formula, symmetry, theory, result
ScMoO4, Pbcn, r2SCAN+U, number of electrons in occupied 3d states per Sc atom 1.1; VBM-referenced center of mass of the occupied Sc 3d partial DOS -4.59 eV; number of electrons in occupied 4d states per Mo atom 3.5; VBM-referenced center of mass of the occupied Mo 4d partial DOS -5.06 eV; number of electrons in occupied 2p states per O atom 4.9; VBM-referenced center of mass of the occupied O 2p partial DOS -4.08 eV
Au3 Ba4 Ge1, Pmm2, r2SCAN meta-GGA, minimum Au–Ge interatomic distance 2.82 Å; minimum Au–Au interatomic distance 2.97 Å; minimum Ba–Au interatomic distance 3.34 Å; minimum Ba–Ge interatomic distance 3.34 Å
Ba3 Ca1 Pt8, R3m, r2SCAN meta-GGA, mean Ba Bader volume 21.5 Å^3; mean Ca Bader volume 13.1 Å^3; mean Pt Bader volume 21.2 Å^3
Ca1 Cl8 Li2 Np1, P-1, r2SCAN+U, modulus of the calcium nuclear quadrupole coupling e²Qq/h 2.72 MHz; highest NQR transition frequency for Ca 0.543 MHz